DFT results

Formula; Symmetry; Case; Theory; Density of states at the Fermi level [states/eV per atom]
Ta2NbC3; P-3m1; 3 GPa; PBE; 0.284